monoclinic HfO2 [P21/c], N on O's site next to Sc on Hf's site by PBE0 (remark: the host may rearrange around N_O(+3)) -> pairing energy for (N_O-Sc_Hf) (q = +2) from N_O (q = +3) + Sc_Hf (q = -1) (> 0 is attractive) 1.29 eV